In the lab, unstrained Al0.25Ga0.25In0.5P (alloy, F-43m) shows a band gap of 2.25 eV (disordered alloy, at direct-indirect crossover composition).
Q: What does evGW0@PBEsol give for In2GaAlP4 (space group Cm) (-3.6% biaxial strain in the (100) plane, other dimensions held)?
A: The theoretical band gap is 1.55 eV.

Task: estimate the BEEF-vdW result for SrCd₂Al₃ (space group P6/mmm, no. 191).
Answer: formation energy -0.07 eV/atom

Q: What does SCAN give for Mg₃TaRh₄ (space group R-3m, no. 166) (remark: doubtful: it includes the strain energy of another functional's geometry)?
A: The formation energy is -0.73 eV/atom.

Task: estimate the AFQMC result for cubic antiperovskite Na₃TeH.
Answer: cohesive energy 2.430 eV/atom

Task: estimate the HISS result for B₄P₂BiSb (space group P-4m2, no. 115).
Answer: theoretical band gap 1.09 eV

Task: estimate the DFT-r2SCAN result for FePtMnNi₅ (space group P4/mmm, no. 123).
Answer: formation energy -0.19 eV/atom

Q: What does HSE06+D3 give for Ca₂SCl₂ (space group P-3m1, no. 164)?
A: The lowest optical phonon at the zone centre (negative if imaginary) is 90.12 cm⁻¹.

Task: estimate the MACE-MPA-0 (machine-learned potential) result for RhCu₂In (space group I-4m2, no. 119) (remark: without LO-TO splitting).
Answer: highest zone-center phonon frequency 196 cm-1

Q: What does r2SCAN+D3(BJ)-ATM give for Cs₃RbLi₂P₂ (space group Pm, no. 6)?
A: The theoretical smallest direct gap is 1.405 eV.

Task: estimate the optB86b-vdW result for Ti₄Zn (space group I4/mmm, no. 139) (+2.4% biaxial strain in (100), no Poisson relaxation).
Answer: theoretical band gap 0.00 eV

When unstrained Mn3Ge (D0_22, I4/mmm) is measured, the saturation moment per atom is 0.23 μB (298 K, composition Mn3.4Ge).
Task: estimate the LDA (VWN) result for hexagonal Mn3Ge (space group P63/mmc) (-2.25% uniaxial strain along [0001]).
Answer: net magnetic moment 1.54 μB/atom

Q: What does DFT-HSE06 give for LaAu2Al (space group R-3m)?
A: The volume is 22.8 Å³/atom.